Calculated properties

compound & space group & theory & K_0 [GPa] \\
\hline
RuCuAl4 & P3m1 & PBEsol & 116 \\